First-principles data

a polar o-phase (Pca21) HfO2 (111) film with 5 layers of metal ions and vacuum on both sides (polar axis c, with 5 H2O taken up on each face per 45 Å² cell) was studied in r²SCAN on r²SCAN+rVV10 geometries (remark: not checked against measurements), where its energy of the crystal that it was cut from relative to the bulk monoclinic (P21/c) phase equals 61.7 meV per cation.
a free-standing (111) film of 5 cation layers cut from cubic (Fm-3m) ZrO2 (with 4 H2O taken up on each face per 45 Å² cell) was studied in r²SCAN+rVV10 (remark: not checked against measurements), where its energy of the crystal that it was cut from relative to the bulk monoclinic (P21/c) phase equals 138.1 meV per cation.
a free-standing (100) slab of tetragonal (P42/nmc) Hf0.5Zr0.5O2 with 7 cation layers (indexed on a 3.6 × 3.6 × 5.2 Å cell, Hf and Zr in alternate planes, bare) was studied in PBEsol on r²SCAN+rVV10 geometries (remark: not checked against measurements), where its energy of the crystal that it was cut from relative to the bulk monoclinic (P21/c) phase equals 106.7 meV per cation.